- O interstitial near the amorphous Al2O3/amorphous InGa3Zn2O8 interface, layer: amorphous Al2O3, distance from interface 1: 2.4 Å, bonded atoms: 3 Al + 1 O (charge 0), 4 Al (charge -2): HSE (remark: one site in one model; this method missed its lab check) isotropic O-17 hyperfine coupling of the atom with the most spin (charge state -1) -49.7 MHz
- interstitial O near the interface of SiO2 on Si(110), 5.7 Å into the amorphous SiO2 from interface 2, bonded to 1 H + 1 O at charge 0, bonded to 1 H + 1 Si at charge -2: HSE (remark: one site in one model; the defect moves or rebonds away from this site; this method missed its lab check) isotropic O-17 hyperfine coupling of the atom with the most spin (charge state -1) -41.1 MHz
- F interstitial near the amorphous Al2O3/amorphous InGaZn4O7 interface, layer: amorphous Al2O3, distance from interface 1: 0.1 Å, bonded atoms: 1 Al + 1 Zn (charge +1), 2 Al (charge -1): HSE (remark: one site in one model; the defect moves or rebonds away from this site; this method missed its lab check) isotropic O-17 hyperfine coupling of the atom with the most spin (charge state 0) -50.0 MHz
- O interstitial defect in the vicinity of the monoclinic ZrO2(001)/a-SiO2 interface, 3.6 Å into the monoclinic ZrO2 from interface 1, bonded to 1 O + 3 Zr at charge +2, bonded to 3 Zr at charge -2: HSE (remark: one site in one model; its depth differs with its charge; this method missed its lab check) isotropic O-17 hyperfine coupling of the atom with the most spin (charge state -1) -64.5 MHz
- O interstitial near the amorphous HfO2/amorphous InGaZnO4 interface, position 3.8 Å into a-HfO2 from interface 1, 3 Hf nearest neighbours at charge +2, 1 Ga + 2 Hf + 1 In nearest neighbours at charge -2: HSE (remark: one site in one model; the defect moves or rebonds away from this site; this method missed its lab check) isotropic O-17 hyperfine coupling of the atom with the most spin (charge state +1) -49.5 MHz
- carbon at an interstitial site near the interface of nitrided SiO2 with the polar basal faces of 4H-SiC, 2.2 Å into the amorphous SiO2 from interface 2, the C face, (000-1), of 4H-SiC against nitrided SiO2, bonded to 1 O + 1 Si at charge +2, bonded to 1 O + 2 Si at charge -2: HSE (remark: one site in one model; this method missed its lab check) isotropic O-17 hyperfine coupling of the atom with the most spin (charge state +1) -28.8 MHz
- O interstitial near the amorphous HfO2/amorphous In2O3 interface, layer: amorphous In2O3, distance from interface 1: 6.8 Å, bonded atoms: 1 In + 2 O (charge +2), 4 In (charge -2): HSE (remark: one site in one model; the defect moves or rebonds away from this site; its depth differs with its charge; this method missed its lab check) isotropic O-17 hyperfine coupling of the atom with the most spin (charge state -1) -36.8 MHz
- Zn_Hf defect near the interface between amorphous HfO2 and the amorphous InGaZn4O7 beneath it, layer: amorphous HfO2, distance from interface 1: 2.5 Å, bonded atoms: 7 O: HSE (remark: one site in one model; this method missed its lab check) isotropic O-17 hyperfine coupling of the atom with the most spin (charge state +1) -41.1 MHz